D023 ZrAl3 [I4/mmm], Hg substituting for Al (site 3 of 3), 8.33% Hg | r2SCAN meta-GGA | lattice constant a 4.050 Å | lattice constant c 17.23 Å | mean distance from the doped site to its 12 nearest neighbours 2.946 Å | change in volume per atom 2.665 %
Al4As3Sb [R3m] | DFT (PBE) | lattice constant a 4.141 Å | lattice constant c 40.64 Å
InGaSb2 [P3m1], Te_Sb center (next to 3 Ga and 1 In), with 5.56% tellurium | DFT (PBEsol) | lattice constant a 4.487 Å | lattice constant c 7.325 Å | mean distance from the doped site to its 4 nearest neighbours 2.848 Å | change in volume per atom 1.133 %
TlSbPF [R3m] | DFT (PBE) | lattice constant a 3.834 Å | lattice constant c 24.35 Å